Calculated properties

rev-vdW-DF2 predicts that NHMe2/Rh(111) (bare surface) (coverage 1.01 per nm², intact) has a shortest bond from adsorbate N to surface Rh of 2.17 Å.